[r2SCAN] amorphous In-Ga-O with In:Ga = 1:1, Ga atom (bonded to 4 O; 2.35 Å from the defect) at interstitial H (charge -1; as a hydroxyl; nearest metals Ga at 2.3 Å, Ga at 2.6 Å, In at 2.6 Å, Ga at 2.7 Å and In at 2.7 Å) (remark: such values missed their lab check; a learned potential made the glass; metals trap two of the electrons, and in HSE06 such forms are almost never as stable as charge +1; includes a lasting rearrangement of the glass): ⁷¹Ga quadrupolar coupling constant C_Q = -9.3 MHz, electric-field-gradient (EFG) asymmetry η = 0.48
[r2SCAN with semicore states] amorphous indium gallium zinc oxide with an atomic ratio of In:Ga:Zn = 1:2:1, Ga atom (bonded to 5 O at 1.89 to 2.11 Å), pristine, quenched model 8 (remark: such values missed their lab check; a learned potential made the glass): ⁷¹Ga quadrupolar coupling constant C_Q = -20.8 MHz